rVV10 predicts that orthorhombic TaSe2 (Fmm2) has a density of states within about 0.2 eV of the Fermi level of 0.853 states/eV per atom and a mean Fermi velocity of 2.497 10⁵ m/s.
HSE06 gives cubic Ti2MoRh (Fm-3m) (lattice parameters set to Ti2MoCo values) a density of states within about 0.2 eV of the Fermi level of 0.535 states/eV per atom and a mean Fermi velocity of 5.268 10⁵ m/s.
SCAN gives tetragonal BaVNiP2 (I-4m2) (biaxially strained by +1% in the (001) plane) a density of states within about 0.2 eV of the Fermi level of 0.317 states/eV per atom, a spin polarisation near the Fermi level of 57.50 % and a largest spin moment on one atom of 1.274 μB.
OFR2 predicts that Cr2PdTe6 (P-31m) (+1% uniaxial strain along [11-20], other dimensions held) has a density of states within about 0.2 eV of the Fermi level of 0.419 states/eV per atom, a spin polarisation near the Fermi level of 28.80 % and a largest spin moment on one atom of 2.887 μB.